Calculated properties

Crystal & Theory & Poisson's ratio (Hill average) & Longitudinal speed of sound in a polycrystal [km/s] & Transverse speed of sound in a polycrystal [km/s] & Elastic Debye temperature [K] & measured \\
\hline
zinc-blende HgS & GGA-PBEsol & 0.379 & 3.279 & 1.447 & 165.2 & HgS (cinnabar, P3121): longitudinal speed of sound = 2.4 km/s, transverse speed of sound = 1.27 km/s; HgS (phase not stated): Debye temperature = 152 K (calorimetric, extrapolated to 0 K) \\